Computed values

* anatase TiO2 co-doped with 1 Ba on Ti and 2 F on O sites per 8 formula units, lowest arrangement found, stress-free, space group P-42m, the ideal anatase cell's axes a ≤ b: r²SCAN+rVV10 (remark: this method missed its lab check) soft-mode frequency along a 59 cm-1, soft-mode frequency along b 59 cm-1, soft-mode frequency along c 253 cm-1, soft-mode share of the ionic permittivity along a 0.11, soft-mode share of the ionic permittivity along b 0.11, soft-mode share of the ionic permittivity along c 0.23